Simulation summary

DFT-r2SCAN run on Li at the Σ5 (210)/[001] symmetric tilt GB in body-centred cubic Mo, solute on the Mo site 2.4 Å away from the interface plane, boundary area of 0.89 nm² per solute atom (remark: this method missed its lab check) finished: dopant or impurity segregation energy, bulk Mo substitutional site as zero (negative if trapped) = -0.36 eV